First-principles data

With rev-vdW-DF2//r2SCAN+rVV10, we obtain for the etch step (*O)SiF3 + HCl(g) + H2O(g) → *OH + H2O(g) + SiClF3(g) (HCl breaking the last Si-O back bond, with H2O as the proton's relay; once the site has reacted with 2 HF) on a-SiO₂ surface, OH coverage 4.1 nm⁻² (bonded neighbors of one Si in the initial state: F (1.56 Å), F (1.57 Å), F (1.57 Å), O (1.60 Å), lateral cell area 1.45 nm²) (remark: not checked against measurements; one patch of a glass that a learned potential made; one site of one small amorphous model; the surface is metastable, as it has a lower form) a net reaction energy including product desorption, relative to the separated reactants of 0.25 eV, an energy change from the separated reactants to the products as adsorbed, desorption not included of -0.34 eV and a desorption energy of the two gaseous products together of 0.59 eV.
Calculations on an O vacancy with 2 N in place of 2 O beside it near the interface of amorphous SiO2 on amorphous InGaZnO4 (model 2) (0.5 Å into the amorphous InGaZnO4 from interface 2) with TASK (remark: one site in one model; shallow levels aren't counted; involves a charge at which two N have bonded as N2 or its anion; the defect moves or rebonds away from this site; a nearby site is lower; a lower state of another sort isn't counted; includes a wider rearrangement of the stack) yield an energetically favored charge state with the Fermi level at the top of the valence band of amorphous InGaZnO₄ of 6 e.
With harmonic transition-state theory on rev-vdW-DF2, we obtain for the reaction Pt(CH3)3(Cp)* → Pt(CH3)2(Cp)* + CH3* on Si-terminated PtSi(011) (axes b < a < c) precovered with 17.7 Pt per nm² (surface cell area 1.58 nm²) (remark: this method missed its lab check on clean surfaces' barriers; an adsorbed state may be short-lived; the barrier may be far too high, as the path may not begin at the reactant's lowest pose; may be too fast, as any rise to the separated fragments isn't counted) a lg(k_fwd/s⁻¹) at 200 °C of 4.9, a lg(k_fwd/s⁻¹) at 300 °C of 6.5 and a lg(k_fwd/s⁻¹) at 400 °C of 7.6.
With r2SCAN+rVV10//rev-vdW-DF2, we obtain for adsorbed H₂O₂ on Mo(110) with preadsorbed Cl at 8.9 atoms/nm² (surface cell area 1.12 nm²) (remark: the same calculation in rev-vdW-DF2 missed its lab check on clean surfaces; an adsorbed state may be short-lived; only a state on top of the layer, and a chemisorbed one may have been missed) an adsorption energy (negative values indicate binding) of -0.27 eV.
Calculations on substitutional Rh on the Zn site in wurtzite ZnO (charge 0, spin 3/2, about C3v symmetry, nucleus: Rh with 4 O at 2.11 to 2.14 Å, part of the defect and with the most spin) with PBEsol on HSE06 geometries (remark: transition-metal guests' couplings missed their lab check; the orbital term is left out, and may be large) yield a ¹⁰³Rh isotropic hyperfine parameter a of 32.1 MHz and an anisotropic ¹⁰³Rh hyperfine constant b (A∥ = a + 2b) of 0.85 MHz.
Calculations on the Mn–vacancy complex (Mn_{Ga}–Va_{Ga}) in wurtzite GaN (charge -2, spin 3/2, about Cs symmetry, nucleus: N with 1 Mn at 1.72 Å and 2 Ga at 1.94 Å, 1.72 Å from the atom with the most spin) with hybrid DFT (HSE06) (remark: may be spin-contaminated) yield a p contribution to the site's PAW-sphere spin magnetisation of -0.274 electrons.
With PBE0-D3(BJ)/SMD//B3LYP-D4 with no outer waters, we obtain for [Sr(H₂O)₉]²⁺ + C₄H₄O₆²⁻ = [Sr(C₄H₄O₆)(H₂O)₆] + 3 H₂O (aqueous) (ligand, in any protonation state: L-tartrate) (remark: the same calculation in ωB97M-V/SMD missed its lab check; the method's mean absolute error on like measurements is 10.0 log units) a binding constant expressed as log10 K at 25 °C of 5.5.
With r2SCAN+rVV10, we obtain for Gd-doped tetragonal (P42/nmc) HfO₂ with Gd on 12.5% of cation sites and compensating vacancies on 3.12% of O sites (ε_xx = ε_yy = +2% referred to the polar phase's (001) plane, this phase's own lowest-energy orientation, one SQS realization, Hf₂₈Gd₄O₆₂) (remark: this method missed its lab check; the tetragonal cell is distorted, and is tetragonal only on average) a total energy relative to the ferroelectric orthorhombic (Pca2_1) film of 0.7 meV per formula unit.
Calculations on a Ga atom (bonded to 4 O; 3.45 Å from the defect) at an O vacancy with one H 2.5 Å away (charge -1; as H on metal; the missing O was bonded to 3 Ga; the metals nearest to the vacant site are Ga at 1.1 Å, Ga at 1.6 Å, Ga at 2.5 Å, Ga at 3.1 Å and Ga at 3.4 Å) in amorphous form of Ga₂O₃ with DFT (r2SCAN) (remark: not checked against measurements; a learned potential made the glass; metals trap two of the electrons; without the cell's charged background, about 0.2 eV higher per unit of positive charge; with the core hole its sign may differ) yield a Ga 1s binding energy shift without final-state effects, relative to the Ga average in the defect-free film of -0.24 eV and an initial-state ΔBE(Ga 1s) vs. the same atom without the defect of -0.14 eV.
With r2SCAN on HSE06 geometries, we obtain for the O–Si complex (O_{N}–Si_{N}) in β-Si₃N₄ (charge -1, spin 1/2, on the N site with 3 Si at a mean 1.74 Å and the N site with 3 Si at a mean 1.74 Å, about C1 symmetry, nucleus: N with 3 Si at 1.65 to 1.75 Å, 1.75 Å from the atom with the most spin) (remark: in a test radical the isotropic part was over 25% off the all-electron value) a ¹⁴N isotropic hyperfine coupling constant of 10.4 MHz and a nitrogen-14 anisotropic hyperfine parameter (A∥ − a)/2 of 1.87 MHz.
With optB88-vdW//rev-vdW-DF2, we obtain for the reaction Rh(CH2CHCHCH2)(Cp)* + O* → Rh(CH2CHCCH2)(Cp)* + OH* on Rh(211) precovered with 7.9 O per nm² (1.78 nm² cell) (remark: the same calculation in rev-vdW-DF2 missed its lab check on clean surfaces' barriers; the layer rearranges into a higher form than its reference, and a lower one may exist; the barrier may be too high, as the path starts above the reactants' lowest state) an activation energy E_a (reference: reactants adsorbed separately) of 1.76 eV.
Calculations on a neutral As atom on N's site in InN(101̄0) surface without adsorbates (1.61 nm² surface cell) with r2SCAN+rVV10 yield a top-layer As Bader charge of -0.72 e, a Bader partial charge on arsenic in the 2nd atomic layer of -0.87 e, a third-layer As Bader charge of -1.02 e, an atoms-in-molecules charge of As, fourth atomic layer of -1.00 e and a net atomic charge of As from Bader analysis, sixth layer of -1.01 e.